DFT results

Crystal	Space group	Functional	Result
ScCeSb	I4/mmm	r²SCAN	mean atomic volume 28.3 A^3/atom
UTaC2	R-3m	r²SCAN	shear strain at peak stress 22 %; (001)[100] ideal shear strength 27.3 GPa